DFT results

formula, symmetry, case, theory, remark, result
TiWCoCu, Pmmm, +2% uniaxial strain along [001], r2SCAN, -, average DOS within approximately ±0.2 eV of the Fermi level 0.841 states/eV per atom; mean Fermi velocity ⟨vF⟩ 3.941 10⁵ m/s
Mg2CuGa3, Pmm2, -, r2SCAN+rVV10, -, average DOS within approximately ±0.2 eV of the Fermi level 0.300 states/eV per atom
ZrPdNiGa, F-43m, -, r2SCAN+rVV10, -, average DOS within approximately ±0.2 eV of the Fermi level 0.690 states/eV per atom; mean Fermi velocity ⟨vF⟩ 3.701 10⁵ m/s
Hf2TaSe3Te3, P3m1, "-4.5% biaxial strain in the (0001) plane, other dimensions held", optB88-vdW, doubtful, average DOS within approximately ±0.2 eV of the Fermi level 0.450 states/eV per atom
nickel trialuminide, Cmcm, -, vdW-DF-cx, -, average DOS within approximately ±0.2 eV of the Fermi level 0.278 states/eV per atom
VTaC, R3m, -, SCAN, -, average DOS within approximately ±0.2 eV of the Fermi level 0.697 states/eV per atom; mean Fermi velocity ⟨vF⟩ 2.767 10⁵ m/s
sodium auride, Cmcm, -, vdW-DF-cx, -, average DOS within approximately ±0.2 eV of the Fermi level 0.252 states/eV per atom; mean Fermi velocity ⟨vF⟩ 10.72 10⁵ m/s
ordered LiHgP0.5Sb0.5, R3m, "-1.5% uniaxial strain along [1-100], other dimensions held", BLYP, -, average DOS within approximately ±0.2 eV of the Fermi level 0.098 states/eV per atom